formula	space group	theory	result
monoclinic Sn3Ge3Si5C	Cm, #8	r2SCAN	average Sn nearest-neighbor distance 2.378 Å; average Ge nearest-neighbor distance 2.267 Å
orthorhombic CSn2Pb	Pmn2_1, #31	r2SCAN	average Sn nearest-neighbor distance 2.190 Å